First-principles data

SiF3I* dissociation to SiF2I* + F* over the hexagonal MoSi2(10-11) surface with Si termination | harmonic transition-state theory on rev-vdW-DF2 (remark: this method missed its lab check on barriers; a lower path, on which other bonds change too, may exist; further bonds break past the saddle) | log10(kf/s⁻¹) at 200 °C 0.8 | log10(kf/s⁻¹) at 300 °C 2.8 | log10(kf/s⁻¹) at 400 °C 4.2 | log10 kb (s⁻¹ per site, unit coverages) at 300 °C -2.9 | log10 of the reaction probability per gas-surface collision at 300 °C -10.7
H2* + O* -> OH* + H* step on the Ru(10-15) slab | harmonic transition-state theory on r2SCAN+rVV10//rev-vdW-DF2 (remark: the same calculation in rev-vdW-DF2 missed its lab check on barriers) | log10(kf/s⁻¹) at 200 °C, per site at unit coverages 2.1 | log10(kf/s⁻¹) at 300 °C, per site at unit coverages 3.8 | log10(kf/s⁻¹) at 400 °C, per site at unit coverages 5.0 | log10 kb (s⁻¹ per site, unit coverages) at 300 °C 2.3
the reaction cyclo[CCHCHCHCHCH]* → cyclo[CCCHCHCHCH]* + H* on Rh(111) | harmonic transition-state theory on RPBE//rev-vdW-DF2 | log10(kf/s⁻¹) at 200 °C 9.0 | log10(kf/s⁻¹) at 300 °C 9.9 | log10(kf/s⁻¹) at 400 °C 10.6 | log10 kb (s⁻¹ per site, unit coverages) at 300 °C 7.0
reaction Mo(CH2CHCH2)Cp(CO)2* → Mo(cyclo[CCHCHCHCH])(CH2CHCH2)(CO)2* + H* on Mo(321) | harmonic transition-state theory on r2SCAN+rVV10//rev-vdW-DF2 (remark: the same calculation in rev-vdW-DF2 missed its lab check on barriers; a lower path, on which other bonds change too, may exist; the barrier may be far too high, as the path may not begin at the reactant's lowest pose) | log10(kf/s⁻¹) at 200 °C -11.3 | log10(kf/s⁻¹) at 300 °C -6.8 | log10(kf/s⁻¹) at 400 °C -3.7 | log10 kb (s⁻¹ per site, unit coverages) at 300 °C -18.5 | log10 of the reaction probability per gas-surface collision at 300 °C 0.0
Nb(CH3)_ads → Nb_ads + CH3_ads step on the Si-terminated NbSi2(10-12) surface | harmonic transition-state theory on optB88-vdW//rev-vdW-DF2 (remark: the same calculation in rev-vdW-DF2 missed its lab check on barriers; the saddle has no imaginary mode on a rigid slab; an earlier saddle may be higher; the saddle is mainly another motion than the bond's breaking) | log10(kf/s⁻¹) at 200 °C 5.7 | log10(kf/s⁻¹) at 300 °C 6.8 | log10(kf/s⁻¹) at 400 °C 7.5
fragmentation of a C6 chain adsorbed on Ir(211) into 2 surface-bound CCC species, chain-C6: a chain of bare carbon atoms | harmonic transition-state theory on RPBE//rev-vdW-DF2 (remark: a much lower path may exist) | log10(kf/s⁻¹) at 200 °C -3.3 | log10(kf/s⁻¹) at 300 °C -0.3 | log10(kf/s⁻¹) at 400 °C 1.9 | log10 kb (s⁻¹ per site, unit coverages) at 300 °C -5.1
reaction Al(N(CH3)2)2(EtCp)* → Al(N(CH3)2)2* + (EtCp)* on Al-terminated RuAl(100) | harmonic transition-state theory on RPBE//rev-vdW-DF2 | log10(kf/s⁻¹) at 200 °C 10.3 | log10(kf/s⁻¹) at 300 °C 11.0 | log10(kf/s⁻¹) at 400 °C 11.5 | log10 kb (s⁻¹ per site, unit coverages) at 300 °C 6.7 | log10 of the reaction probability per gas-surface collision at 300 °C -2.8
CH3CH(CH3)NCHCHNC(CH2)CH3_ad → CH3CH(CH3)NCHCNC(CH2)CH3_ad + H_ad on δ-Ni2Si (100) (Ni-terminated, axes b < a < c) | harmonic transition-state theory on optB88-vdW//rev-vdW-DF2 (remark: the same calculation in rev-vdW-DF2 missed its lab check on barriers) | log10(kf/s⁻¹) at 200 °C 7.2 | log10(kf/s⁻¹) at 300 °C 8.6 | log10(kf/s⁻¹) at 400 °C 9.5 | log10 kb (s⁻¹ per site, unit coverages) at 300 °C 7.5 | log10 of the reaction probability per gas-surface collision at 300 °C 0.0